Simulation summary

the electron-induced loss of a singly charged fluorine cation from gas-phase CHFBr leaving neutral CHBr and 2 free electrons was studied in r²SCAN-D4//ωB97X-D3(BJ) (remark: not checked against measurements; a ground state's spin is unsure), where its thermochemical threshold energy at 0 K equals 22.49 eV.

Within hybrid DFT (HSE06), interstitial H near the interface of pseudomorphic Si on Si0.75Ge0.25(001) (interface 1, 1.3 Å deep in Si, 2 bonded Si neighbours when charged +1, 1 when charged -1) (remark: one site in one model) is found to have a net spin moment (charge state -1) of 0.00 μB, a length of the H atom's shortest bond, to Si (charge state -1) of 1.698 Å and an intrinsic atomic orbital (IAO) charge of the H atom (charge state -1) of -0.24 e.